When rhombohedral Hf₃Sb₄Ta in R3, rhombohedral is calculated with mBEEF, the near-Fermi-level density of states (DOS, window half-width ≈ 0.4 eV) is 0.377 states/eV per atom.

We ran r²SCAN on a neutral Y-on-Pd antisite in hexagonal AlPd₂Y in P6₃/mmc, hexagonal (32-atom cell) and found that its mean outward relaxation of the nearest neighbours around the defect is 0.112 Å and its maximum host-atom displacement is 0.315 Å.

We ran r²SCAN on a (112̄0)-oriented trigonal B₃GaN₃P surface in P3m1, trigonal (5.8 Å film) and found that its ionization potential is 4.98 eV.

We ran HISS on orthorhombic Cr₂MnTi₅Zr₄ in Amm2, orthorhombic and found that its calculated energy band gap is 0.00 eV.

We ran SG4 on Sb2SeTe2 in P2/m (remark: doubtful: it includes the strain energy of another functional's geometry) and found that its E_form is -0.15 eV/atom.

When tetragonal AgPdSn₄ in P4/mmm, tetragonal is calculated with r²SCAN+SOC, the near-Fermi-level density of states (DOS, window half-width ≈ 0.2 eV) is 0.382 states/eV per atom.

We ran r²SCAN+rVV10 on Ni substituting for Pd (6-fold site) in trigonal AlLuPd in P31m, trigonal (1 in 9) and found that its substitutional energy is 0.66 eV.

We ran MEAM (force field) on a (110)-oriented cubic CrMn₂Ni surface in Fm3̄m, cubic (4.0 Å film) and found that its surface energy σ is 1.53 J/m².

When monoclinic AlInN₅Sc₂Y in C2/m, monoclinic is calculated with SevenNet-0 (machine-learned potential), the compression modulus is 186 GPa.

We ran PET-OMat-S (machine-learned potential) on orthorhombic CoNi₃Pd₃ in Imm2, orthorhombic and found that its polycrystalline shear modulus in the Voigt-Reuss-Hill approximation is 68.02 GPa, its E_VRH is 180.4 GPa, its Poisson's ratio (Hill) is 0.326, its isotropic aggregate VP is 5.082 km s⁻¹, its shear sound speed (polycrystalline) is 2.582 km s⁻¹ and its Debye temperature from elastic constants is 367.4 K.

When an atomically thin sheet of rhombohedral BiSbSe₂Te in R3m, rhombohedral (1 layer) is calculated with PBEsol+D3, the ionization potential is 5.42 eV.

We ran r²SCAN+rVV10 on a neutral Sn-on-Sb antisite in MnSnSb2O8 in Cmmm (24-atom cell) (remark: not the ground state) and found that its near-Fermi-level density of states (DOS, window half-width ≈ 0.4 eV) is 0.124 states/eV per atom, its spin polarization ratio near the Fermi energy is 92.50 %, its net μ_spin per cell is 8.982 μB and its largest local magnetic moment (spin contribution) is 4.104 μB.